Simulation summary

HgLi<sub>2</sub>Te<sub>2</sub> [Fdd2] was studied in r2SCAN+rVV10, where its ρ equals 5.71 g/cc, its decomposition energy ΔE<sub>d</sub> (compound minus competing phases) equals 66 meV atom⁻¹ and its atomization energy per atom equals 2.50 eV atom⁻¹. SnHg<sub>2</sub> [P-3m1] was studied in r2SCAN+rVV10, where its ρ equals 11.58 g/cc, its decomposition energy ΔE<sub>d</sub> (compound minus competing phases) equals 97 meV atom⁻¹, its atomization energy per atom equals 1.55 eV atom⁻¹ and its electronic density of states at the Fermi level N(E<sub>F</sub>) equals 0.39 per eV per atom. Within r2SCAN+rVV10, SnBe<sub>7</sub>Te<sub>8</sub> [P3m1] is found to have a ρ of 5.25 g/cc, a decomposition energy ΔE<sub>d</sub> (compound minus competing phases) of 40 meV atom⁻¹ and an atomization energy per atom of 3.57 eV atom⁻¹. CsNaV2O6 [C2/c] was studied in r²SCAN, where its ρ equals 3.51 g/cc, its decomposition energy ΔE<sub>d</sub> (compound minus competing phases) equals 10 meV atom⁻¹ and its atomization energy per atom equals 5.33 eV atom⁻¹. Li4PdAu3 [Im-3m] was studied in r²SCAN, where its ρ equals 10.50 g/cc, its decomposition energy ΔE<sub>d</sub> (compound minus competing phases) equals 17 meV atom⁻¹, its atomization energy per atom equals 3.09 eV atom⁻¹ and its electronic density of states at the Fermi level N(E<sub>F</sub>) equals 0.19 per eV per atom. SnNb<sub>2</sub>Ta [Ama2] was studied in r²SCAN, where its ρ equals 10.83 g/cc, its decomposition energy ΔE<sub>d</sub> (compound minus competing phases) equals 2 meV atom⁻¹, its atomization energy per atom equals 6.20 eV atom⁻¹ and its electronic density of states at the Fermi level N(E<sub>F</sub>) equals 1.23 per eV per atom. Fe<sub>3</sub>MnV<sub>6</sub> [R-3m] was studied in r²SCAN, where its ρ equals 7.00 g/cc, its decomposition energy ΔE<sub>d</sub> (compound minus competing phases) equals 65 meV atom⁻¹, its atomization energy per atom equals 4.58 eV atom⁻¹ and its electronic density of states at the Fermi level N(E<sub>F</sub>) equals 0.66 per eV per atom. 2H-InAs was studied in r2SCAN+rVV10, where its ρ equals 5.60 g/cc, its decomposition energy ΔE<sub>d</sub> (compound minus competing phases) equals 7 meV atom⁻¹ and its atomization energy per atom equals 3.21 eV atom⁻¹. In experiments on InAs (zinc blende, F-43m), the cohesive energy is 549 kJ/mol. In experiments on InAs (zinc-blende, F-43m), the density is 5.668 g/cm³ (X-ray density from lattice constant). Within r²SCAN, TiHf<sub>2</sub>C<sub>3</sub> [P-3m1] is found to have a ρ of 10.40 g/cc, a decomposition energy ΔE<sub>d</sub> (compound minus competing phases) of 41 meV atom⁻¹, an atomization energy per atom of 7.75 eV atom⁻¹ and an electronic density of states at the Fermi level N(E<sub>F</sub>) of 0.12 per eV per atom. La2Zn17 [R-3m] was studied in r²SCAN, where its ρ equals 7.46 g/cc, its decomposition energy ΔE<sub>d</sub> (compound minus competing phases) equals -2 meV atom⁻¹, its atomization energy per atom equals 2.03 eV atom⁻¹ and its electronic density of states at the Fermi level N(E<sub>F</sub>) equals 0.21 per eV per atom. Within r²SCAN, CaNaCsI<sub>3</sub>Br [Pnma] is found to have a ρ of 3.81 g/cc, a decomposition energy ΔE<sub>d</sub> (compound minus competing phases) of 26 meV atom⁻¹ and an atomization energy per atom of 3.10 eV atom⁻¹. Within r²SCAN, Ba2LaPN4 [P21/m] is found to have a ρ of 5.50 g/cc, a decomposition energy ΔE<sub>d</sub> (compound minus competing phases) of 9 meV atom⁻¹ and an atomization energy per atom of 5.03 eV atom⁻¹. InCsSb<sub>2</sub>As<sub>2</sub> [C2] was studied in r²SCAN, where its ρ equals 4.78 g/cc, its decomposition energy ΔE<sub>d</sub> (compound minus competing phases) equals 18 meV atom⁻¹ and its atomization energy per atom equals 2.69 eV atom⁻¹. Al<sub>4</sub>Ca<sub>3</sub>SrSi<sub>4</sub> [P-6m2] was studied in r²SCAN, where its ρ equals 2.57 g/cc, its decomposition energy ΔE<sub>d</sub> (compound minus competing phases) equals 7 meV atom⁻¹, its atomization energy per atom equals 3.87 eV atom⁻¹ and its electronic density of states at the Fermi level N(E<sub>F</sub>) equals 0.33 per eV per atom. Mg3WO6 [P21/c] was studied in r2SCAN+U, where its ρ equals 5.73 g/cc and its decomposition energy ΔE<sub>d</sub> (compound minus competing phases) equals 63 meV atom⁻¹. Within r²SCAN, CrAlP<sub>2</sub>O<sub>2</sub>N<sub>4</sub> [P-1] is found to have a ρ of 4.18 g/cc, a decomposition energy ΔE<sub>d</sub> (compound minus competing phases) of 8 meV atom⁻¹ and an atomization energy per atom of 5.24 eV atom⁻¹. Within r²SCAN, HfZr7O12S4 [P21] is found to have a ρ of 6.17 g/cc, a decomposition energy ΔE<sub>d</sub> (compound minus competing phases) of 39 meV atom⁻¹ and an atomization energy per atom of 7.08 eV atom⁻¹. AlHf<sub>5</sub>Si<sub>2</sub> [I4/mcm] was studied in r²SCAN, where its ρ equals 10.73 g/cc, its decomposition energy ΔE<sub>d</sub> (compound minus competing phases) equals 105 meV atom⁻¹, its atomization energy per atom equals 6.20 eV atom⁻¹ and its electronic density of states at the Fermi level N(E<sub>F</sub>) equals 0.89 per eV per atom. Within r2SCAN+U, LaCuO3 [Pnma] is found to have a ρ of 6.50 g/cc. Within r2SCAN+rVV10, Al2Si4O10(O2) [P-1] is found to have a ρ of 2.77 g/cc, a decomposition energy ΔE<sub>d</sub> (compound minus competing phases) of 82 meV atom⁻¹ and an atomization energy per atom of 6.29 eV atom⁻¹. Within r²SCAN, Tl2GaGe3SiBO12 [I-4] is found to have a ρ of 5.20 g/cc and an atomization energy per atom of 5.15 eV atom⁻¹. Within r²SCAN, gamma-Mg<sub>2</sub>GeO<sub>4</sub> is found to have a ρ of 4.39 g/cc, a decomposition energy ΔE<sub>d</sub> (compound minus competing phases) of -18 meV atom⁻¹ and an atomization energy per atom of 5.23 eV atom⁻¹. When it is measured, the density is 4.38 g/cm³ (spinel). Within r²SCAN, Ba<sub>4</sub>Bi<sub>2</sub>Cd<sub>2</sub>O<sub>12</sub> [P1] is found to have a ρ of 7.15 g/cc, a decomposition energy ΔE<sub>d</sub> (compound minus competing phases) of 73 meV atom⁻¹ and an atomization energy per atom of 4.27 eV atom⁻¹. Fe<sub>3</sub>N [I4<sub>1</sub>/amd] was studied in r²SCAN, where its ρ equals 6.63 g/cc, its decomposition energy ΔE<sub>d</sub> (compound minus competing phases) equals 429 meV atom⁻¹, its atomization energy per atom equals 4.36 eV atom⁻¹ and its electronic density of states at the Fermi level N(E<sub>F</sub>) equals 0.82 per eV per atom. Measurements on Fe3N (P6322) find a density of 7.353 g/cm³ (X-ray density). W<sub>2</sub>N<sub>3</sub> [P6<sub>3</sub>/mmc] was studied in r²SCAN, where its ρ equals 11.80 g/cc, its decomposition energy ΔE<sub>d</sub> (compound minus competing phases) equals 376 meV atom⁻¹, its atomization energy per atom equals 6.25 eV atom⁻¹ and its electronic density of states at the Fermi level N(E<sub>F</sub>) equals 0.37 per eV per atom. Sc<sub>4</sub>Y<sub>2</sub>Si<sub>6</sub>O<sub>21</sub> [P2<sub>1</sub>/c] was studied in r²SCAN, where its ρ equals 3.66 g/cc, its decomposition energy ΔE<sub>d</sub> (compound minus competing phases) equals 9 meV atom⁻¹ and its atomization energy per atom equals 6.85 eV atom⁻¹. Within r2SCAN+U, HBO<sub>2</sub> [R-3m] is found to have a ρ of 3.30 g/cc. Experiment gives HBO2 (cubic, P-43n) a density of 2.487 g/cm³ (single crystal). Within optB88-vdW, Tl<sub>3</sub>GeTe<sub>3</sub> [R-3] is found to have a ρ of 6.92 g/cc and a decomposition energy ΔE<sub>d</sub> (compound minus competing phases) of 28 meV atom⁻¹. Experimentally, Tl3GeTe3 (P-1) has a density of 7.61 g/cm³ (experimental density, not X-ray). SnPtS [P2<sub>1</sub>3] was studied in r²SCAN, where its ρ equals 9.79 g/cc and its decomposition energy ΔE<sub>d</sub> (compound minus competing phases) equals -101 meV atom⁻¹. Experimentally, SnPtS (orthorhombic) has a density of 10.06 g/cm³ (X-ray density). In2AlS4 [Fd-3m] was studied in r²SCAN, where its ρ equals 4.19 g/cc, its decomposition energy ΔE<sub>d</sub> (compound minus competing phases) equals 128 meV atom⁻¹, its atomization energy per atom equals 3.69 eV atom⁻¹ and its electronic density of states at the Fermi level N(E<sub>F</sub>) equals 0.26 per eV per atom. NbAlO<sub>3</sub> [Pca2<sub>1</sub>] was studied in r²SCAN, where its ρ equals 5.11 g/cc and its atomization energy per atom equals 6.62 eV atom⁻¹. Within r2SCAN+D4, cubic Cu<sub>2</sub>Te is found to have a ρ of 7.50 g/cc. Experimentally, Cu2Te (hexagonal, P6/mmm) has a density of 7.34 g/cm³.